Calculated properties

At the transition-state theory on HSE06-D3(BJ)//r2SCAN+rVV10 with a ωB97M-V cluster correction level, the etch step (*O)2SiF2 + CHF3(g) → (*O)SiF3 + *OCHF2 (CHF3 breaking the Si-O back bond; once the site has reacted with 1 HF) on F-terminated α-cristobalite SiO2(101) (4.9 F nm⁻²) (1.63 nm² cell) (remark: r2SCAN+rVV10 missed its lab check on barriers) shows a log10 of the forward rate per vacant site (s⁻¹) from the gas at a reactant partial pressure of 1 Torr and 25 °C of -43.6, a log10 of the forward rate per vacant site (s⁻¹) from the gas at a reactant partial pressure of 1 Torr and 250 °C of -24.3, a log10 of the forward rate per vacant site (s⁻¹) from the gas at a reactant partial pressure of 1 Torr and 600 °C of -13.8, a log10 of the elementary-step rate constant in s⁻¹ from the adsorbed state at T = 25 °C of -35.8 and a log10 of the elementary-step rate constant in s⁻¹ from the adsorbed state at T = 250 °C of -15.5.
At the ωB97X-D3(BJ) level, gaseous Co(MeCp) (name: (methylcyclopentadienyl)cobalt) shows a shortest Co–C bond length (central atom to ligand) of 2.116 Å and a maximum centre-to-ligand Co–C distance of 2.122 Å.
According to PBE0-D3(BJ)//ωB97X-D3(BJ), the gas-phase dissociative electron attachment e⁻ + Rh(EtCp)(C2H4)2 → Rh(C2H4)2 + EtCp⁻ (remark: not checked against measurements) has a 0 K thermochemical threshold energy of 1.74 eV.
According to DFT-r2SCAN, a Zn atom (neighbours O at 1.90, 1.93, 1.93 and 2.01 Å; nearest metal In at 2.96 Å) in a-In–Ga–Zn–O with cation ratio In:Ga:Zn = 10:1:1 (defect-free, quenched sample 1) (remark: not checked against measurements; a learned potential made the glass) has a Zn 1s binding energy shift in the initial-state approximation, relative to the Zn mean in the pristine film of -0.17 eV.
At the DFT-r2SCAN level, an extra La atom in phosphosilicate glass with one P to eight Si (charge +2, mean over cells' lowest sites) (remark: the glass is a bond-switching model; an electronic state is unsure) shows an atoms-in-molecules (AIM) charge on La of 2.11 e and a net spin moment of 1 μB.
According to ωB97X-D3(BJ), gaseous CuF(dmap) (name: (1-dimethylamino-2-propoxo)fluorocopper) has a Cu–F interatomic distance of 1.785 Å, a Cu–O interatomic distance of 1.805 Å, a Cu–N interatomic distance of 2.019 Å, a bond angle ∠(F–Cu–N) of 104 °, a bond angle ∠(F–Cu–O) of 166 ° and a bond angle ∠(N–Cu–O) of 89 °.
At the DFT-r2SCAN level, a Ga atom (neighbours O at 1.81, 1.82, 1.85 and 1.91 Å; nearest metal Ga at 3.10 Å) in amorphous InGaZnO4 of low density (4.75 g/cm³) (defect-free, quenched sample 6) (remark: not checked against measurements; a learned potential made the glass) shows a Ga 1s binding energy shift in the initial-state approximation, relative to the Ga mean in the pristine film of -0.48 eV.
At the r2SCAN+rVV10 on rev-vdW-DF2 geometries level, an ordered monolayer of the phosphonic acid C4H11O3P (R-PO(OH)2 → RPO3* + H2, R = butyl) on adsorbate-free W(110) surface (4.04 molecules per nm², 2 per cell) (remark: this kind of calculation missed its lab check; such changes were mostly too negative) shows a change in work function after coating (Δφ) of -1.79 eV.
At the ωB97M-V//r2SCAN+rVV10 level, the reaction Mo(CO)6 → MoC6O6(NH2)* (in which the surface's Si-N bond parts, with what it took from the surface in brackets) at a full inhibitor layer of butanal (bound by butanal → C4H8O*; 0.9 per nm²) on a-Si3N4 with 4.3 NH2/nm² and 4.3 NH/nm² (1.16 nm² cell) (remark: not checked against measurements; from a constrained structure, not a true saddle; its edge-sharing tetrahedra may be unusually reactive; one patch of a glass that a learned potential made; the slab has a lower form) shows an apparent barrier (transition state vs. separated reactants) of 1.21 eV, an activation barrier from the adsorbed state of 1.87 eV and a shift of the transition-state energy by the inhibitor, inhibited less uninhibited surface, each at its best site of 0.04 eV.
At the DFT-r2SCAN level, copper diffusing interstitially in monoclinic HfO2 (path: the lowest for long-range travel within one plane, charge +1) (remark: not checked against measurements) shows a migration barrier at a hydrostatic volumetric strain of -1.5% of 1.989 eV, a migration barrier at a hydrostatic volumetric strain of +1.5% of 1.733 eV, a hopping barrier for (001) biaxial strain of -2% of 2.099 eV, a hopping barrier for (001) biaxial strain of +2% of 1.627 eV, a hopping barrier at ε = -1% under uniaxial stress σ ∥ [100] of 1.898 eV and a hopping barrier at ε = +1% under uniaxial stress σ ∥ [100] of 1.825 eV.
At the a mean-field microkinetic model on rev-vdW-DF2 (worse than guessing on published processes) level, the AB-type thermal ALD process for Ir on Ir(111) (A = Ir(C2H4)2Cp, B = HCHO) (doses: 10 Pa for 2 s then 100 Pa for 10 s, with 5 s purges) (remark: this model missed its lab check; the model has no sink for the precursor's carbon, so any that stays limits growth; no growth of Ir, with solid C favoured; that may be false, as this functional puts deposition too far uphill) shows a net Ir deposition per ALD cycle at 100 °C of 0.00 atoms/nm², a net Ir deposition per ALD cycle at 200 °C of 0.00 atoms/nm², a net Ir deposition per ALD cycle at 300 °C of 0.00 atoms/nm² and a net Ir deposition per ALD cycle at 400 °C of 0.00 atoms/nm².
At the r2SCAN-D4//ωB97X-D3(BJ) level, the bimolecular gas-phase O-transfer step from WO2Cl2 + CO to WOCl2 + CO2 (remark: the same calculation in ωB97M-V missed its lab check on activation energies; strong spin-orbit coupling is left out) shows a Δ‡H at 298 K (triplet PES, referenced to separated reactants) of 272.1 kJ mol⁻¹.
According to B2GP-PLYP-D3(BJ)//ωB97X-D3(BJ), the gas-phase dissociative ionization e⁻ + In(O)H → InH⁺ + O + 2 e⁻ (remark: not checked against measurements) has a 0 K thermochemical threshold energy of 11.38 eV.
According to DFT-PBEsol, La-doped zinc-blende Al0.75Sc0.25N (4.17% of cations replaced) (stress-free, one quasi-random Al34Sc12La2N48 cell) (remark: not checked against measurements) has a lattice parameter a of 4.541 Å.
At the PBE0-D3(BJ) level, the gas-phase reaction Co(dmp)2 → Co(dmp) + dmp (dmp: 3-dimethylaminopropyl) (remark: a ground state's spin is unsure) shows a Co-C internuclear distance to the outgoing ligand in the undissociated reactant of 2.014 Å, a Co-N internuclear distance to the outgoing ligand in the undissociated reactant of 2.000 Å, a total Mayer-Wiberg bond order to the leaving ligand of 0.85, a Q_Bader(L), L = leaving ligand, reactant geometry of -0.40 e and an electronic dissociation energy to frozen fragments of 383 kJ mol⁻¹.
According to r2SCAN molecular dynamics, the recoil ejection of SiCl3 from the surface of Si(111), with one H on each top Si atom, then modified (added HCl: 5.2 per nm²) (kick along the outward normal to the group SiCl3 as a whole, which has 1 Si-Si bond to the surface and whose Si lies 1.72 Å below the highest atom, 1.15 nm² cell at 0 K, one trajectory after a recoil of 6.102 eV) has a change in potential energy ΔU at t = 18.39 fs of 0.33 eV, a change in potential energy ΔU at t = 35.99 fs of 0.85 eV, a change in potential energy ΔU at t = 55.79 fs of 1.44 eV, a change in potential energy ΔU at t = 77.79 fs of 2.02 eV, a change in potential energy ΔU at t = 104.19 fs of 2.57 eV and a change in potential energy ΔU at t = 137.19 fs of 3.39 eV.